Ga substituting for Si near the SiO$_{2}$/GaN interfaces on both polar faces, 2.0 Å into amorphous SiO$_{2}$ from interface 2 (N face, (000$\bar{1}$), of GaN), site bonded to 1 N + 3 O; TASK (remark: one site in one model; the same calculation in HSE06 missed its lab check); E(0/-1) − E$_{V}$, with E$_{V}$ of GaN: 0.77 eV
interstitial H near the interface of HfO2 on GaN(0001), 0.1 Å into the GaN from interface 2, the N face, (000-1), of GaN against HfO2, bonded to 1 N at charge +1, bonded to 2 Hf at charge -1; TASK (remark: one site in one model; the same calculation in HSE06 missed its lab check); E(+1/-1) − E$_{V}$, with E$_{V}$ of GaN: 2.47 eV
a Ga vacancy near the interface of Al2SiO5 on GaN(0001), 1.5 Å into the GaN from interface 2, the N face, (000-1), of GaN against Al2SiO5, at a site bonded to 4 N; TASK (remark: one site in one model; a metastable level in HSE06; the defect moves or rebonds away from this site; the same calculation in HSE06 missed its lab check); E(+2/-1) − E$_{V}$, with E$_{V}$ of GaN: 1.29 eV; E(+1/0) − E$_{V}$, with E$_{V}$ of GaN: 1.72 eV
Se-for-N substitution at a dangling-bond N back-bonded to two Si, near the Si$_{3}$N$_{4}$/GaN interface on the polar faces, Ga-face (0001) GaN/a-Si$_{3}$N$_{4}$ interface 1, 5.4 Å into the Si$_{3}$N$_{4}$; DFT-r2SCAN (remark: one site in one model; the defect moves or rebonds away from this site; the same calculation in HSE06 missed its lab check); E(+2/0) − E$_{V}$, with E$_{V}$ of GaN: 0.99 eV
near-interfacial nitrogen vacancy in the Al$_{2}$O$_{3}$/GaN(0001) system, at a depth of 1.5 Å in GaN, measured from interface 1 between its Ga face (0001) and Al$_{2}$O$_{3}$; TASK (remark: one site in one model; the defect moves or rebonds away from this site; includes a wider rearrangement of the stack; a lower state of another sort isn't counted; the same calculation in HSE06 missed its lab check); E(+3/+1) − E$_{V}$, with E$_{V}$ of GaN: 0.99 eV
near-interface H interstitial at coherently strained Al$_{0.5}$Ga$_{0.5}$N on GaN(0001), 0.1 Å into the Al0.5Ga0.5N from interface 2, the N face, (000-1), of GaN against Al0.5Ga0.5N, bonded to 1 Ga + 1 N at charge +1, bonded to 2 Al + 1 Ga at charge -1; HISS (remark: one site in one model; one charge is only metastable; the same calculation in HSE06 missed its lab check); E(+1/0) − E$_{V}$, with E$_{V}$ of GaN: 4.16 eV
Ga vacancy point defect near the junction of GaN(0001) and Al$_{0.25}$Ga$_{0.75}$N lattice-coherent with it in the plane, depth 1.6 Å in Al$_{0.25}$Ga$_{0.75}$N from interface 1, GaN Ga-face (0001) contacting Al$_{0.25}$Ga$_{0.75}$N, bonded to 4 N; DFT-r2SCAN (remark: one site in one model; the defect moves or rebonds away from this site; the same calculation in HSE06 missed its lab check); E(+3/0) − E$_{V}$, with E$_{V}$ of GaN: 0.10 eV